Computed values

(001)-oriented polar orthorhombic Hf0.5Zr0.5O2 (space group Pca2_1) between short-circuited tantalum-terminated TaN(111) electrodes, ordered alloy, 10 cation layers thick, TaN (NaCl structure) strained to the film's in-plane lattice, single-domain state, abrupt interfaces, polarization zero at cubic fluorite | r²SCAN+rVV10 (remark: the same calculation in HSE06 missed its lab check; an electrode reconstructed) | EC − EF at the interface that the polarisation points away from: 1.04 eV | φBn at the interface where P points from the film into the electrode: 1.83 eV | p-type SBH (polarization away from the interface): 3.58 eV | EF − EV at the interface that the polarisation points towards: 2.79 eV
(001)-oriented polar orthorhombic Hf0.5Zr0.5O2 (space group Pca2_1) between short-circuited titanium-terminated TiN(111) electrodes, thickness 8 cation planes, ordered alloy, rock-salt TiN strained to the film's in-plane lattice, abrupt single-domain, P relative to the cubic fluorite reference, Pt in place of the metal of the top interface's first electrode plane, P oriented toward the top interface | TASK on r²SCAN+rVV10 geometries (remark: the same calculation in HSE06 missed its lab check; an electrode reconstructed) | EC − EF at the interface that the polarisation points away from: 1.41 eV | φBn at the interface where P points from the film into the electrode: 3.30 eV | p-type SBH (polarization away from the interface): 3.97 eV | EF − EV at the interface that the polarisation points towards: 2.08 eV
parallel-plate capacitor of wurtzite-type Al0.67Sc0.33N(0001) with both Mo(110) plates grounded, 8 cation planes thick, ordered alloy with zigzag chains of the rarer cation, bcc Mo strained to fit the film, abrupt single-domain model, with Hf in place of all the outermost cations at its top interface, polarized toward the top interface | r²SCAN+rVV10 (remark: the same calculation in HSE06 missed its lab check) | EC − EF at the interface that the polarisation points away from: 0.88 eV | φBn at the interface where P points from the film into the electrode: 1.04 eV | p-type SBH (polarization away from the interface): 2.35 eV | EF − EV at the interface that the polarisation points towards: 2.19 eV